ordered Zr₀.₅Ti₀.₅PtSi [No. 31], Sn substitutional on Si (next to 4 Pt, 3 Ti and 2 Zr), 1/8 substitution
functional: PET-OMat-S (machine-learned potential)
ΔE_sub: 1.69 eV